monoclinic SnAl₂Te₄ (space group C2/c) by r2SCAN+rVV10 -> D_calc 5.07 g cm⁻³, decomposition energy (negative if stable) 37 meV atom⁻¹, crystal binding energy relative to isolated atoms 3.42 eV/atom
tetragonal CoCuYBaO₅ (space group P4mm) by r2SCAN+rVV10 -> E_f -2.4 eV/atom
orthorhombic AlPd₉ (space group Cmmm) by PBE -> calculated bandgap energy 0.0 eV
Co3InSnS2 (space group R-3m) by PBE -> D_calc 7.11 g cm⁻³, decomposition energy (negative if stable) -32 meV atom⁻¹, crystal binding energy relative to isolated atoms 4.17 eV/atom
K4Sc3Ti2S10 (space group C2/m) by PBEsol -> E_f -1.7 eV/atom
Sr7UGe8 (space group Cmm2) by PBE -> E_f -0.5 eV/atom
CsSb4O6Cl (space group P6/mmm) by DD-r2SCANH with spin-orbit coupling -> calculated bandgap energy 5.1 eV
orthorhombic EuHF (space group Pnma) by r2SCAN -> calculated lowest direct bandgap 0.83 eV
MgNiFeO4 (space group Imma) by r2SCAN+U -> net magnetic moment μ 0.0 μB/atom
tetragonal CrBaSi₂O₆ (space group P4/mmm) by r2SCAN+U -> D_calc 3.91 g cm⁻³, decomposition energy (negative if stable) 17 meV atom⁻¹
orthorhombic barium metasilicate (space group Pnma) by r2SCAN+rVV10 -> net magnetic moment μ 0.0 μB/atom
monoclinic Au₂HgS₂ (space group C2/c) by r2SCAN+rVV10 -> mean atomic volume 25 Å^3/atom